| formula | space group | theory | remark | electrical resistivity due to phonon scattering at 673 K, current along a [uOhm cm] | electron-phonon resistivity at 673 K along [010] [uOhm cm] | ρ_ph along the c axis at 673 K [uOhm cm] | directionally averaged electron-phonon resistivity at 673 K [uOhm cm] |
|---|---|---|---|---|---|---|---|
| Pd2In | Pnma | PBEsol + Boltzmann transport | the same calculation in r2SCAN missed its lab check | 56.5 | 23.6 | 16.5 | 24.9 |